First-principles data

Calculations on the (Se_Si–Au_Si) defect complex in silicon-I (μ_tot(q = 0) = 1 μB, μ_tot(q = -1) = 0 μB) with HSE06 yield a mass-weighted lattice relaxation ΔQ between the 0 and -1 charge states of 2.25 amu^½ Å and a maximum atomic displacement between charge states 0 and -1 of 0.12 Å.
Calculations on the (Sn_Ga–Fe_Ga) defect complex in wurtzite gallium(III) nitride [P6_3mc] (total magnetic moment 5 μB for q = +1 and 4 μB for q = 0, metastable configuration at q = 0) with DD-r2SCAN yield a mass-weighted lattice relaxation ΔQ between the +1 and 0 charge states of 0.95 amu^½ Å and a maximum atomic displacement between charge states +1 and 0 of 0.09 Å.
With HISS, we obtain for a Cu_i center in alpha-aluminium oxide (total magnetic moment 1 μB for q = 0 and 0 μB for q = -1, metastable configuration at q = -1) (remark: one charge is never the lowest (negative U)) a mass-weighted lattice relaxation ΔQ between the 0 and -1 charge states of 6.38 amu^½ Å and a maximum atomic displacement between charge states 0 and -1 of 0.65 Å.
With HSE06, we obtain for the (N_i–Ti_Hf) defect complex in monoclinic hafnium dioxide (total magnetic moment 0 μB for q = +1 and 1 μB for q = 0, metastable configuration at q = 0) (remark: one charge is never the lowest (negative U)) a mass-weighted lattice relaxation ΔQ between the +1 and 0 charge states of 1.67 amu^½ Å and a maximum atomic displacement between charge states +1 and 0 of 0.13 Å.
Calculations on the (C_Si–C_Si) defect complex in beta-silicon nitride (total magnetic moment 1 μB for q = -1 and 0 μB for q = -2, metastable configuration at q = -2) with r2SCAN (remark: one charge is never the lowest (negative U)) yield a mass-weighted lattice relaxation ΔQ between the -1 and -2 charge states of 1.36 amu^½ Å and a maximum atomic displacement between charge states -1 and -2 of 0.24 Å.
Calculations on the (H_i–Ti_Si) defect complex in 4H-silicon carbide [P6_3mc] (Si site with quasi-cubic stacking, spin magnetic moments of 1 μB in the 0 charge state and 0 μB in the -1 charge state, with the 0 state in a metastable atomic configuration) with HSE06 (remark: one charge is never the lowest (negative U)) yield a mass-weighted lattice relaxation ΔQ between the 0 and -1 charge states of 1.14 amu^½ Å and a maximum atomic displacement between charge states 0 and -1 of 0.13 Å.
With HSE06, we obtain for Ga_Hf defect near the interface between amorphous HfO2 and the amorphous InGa3Zn2O8 beneath it (at a depth of 5.8 Å in amorphous HfO2 from interface 2, 7-fold coordinated by O) (remark: one site in one model; a metastable level; involves a charge at which the stack's own anions bond to each other; this method missed its lab check; includes rebonding) a 1D configuration coordinate offset ΔQ, charge states +1/0 of 13.7 amu^½ Å.
With HISS, we obtain for Sc on Hf's site in HfZrO4 [Pc] (net spin 2 μB at charge +1 and 1 μB at charge 0) (remark: the same atoms are lower as another defect) a mass-weighted lattice relaxation ΔQ between the +1 and 0 charge states of 2.69 amu^½ Å and a maximum atomic displacement between charge states +1 and 0 of 0.18 Å.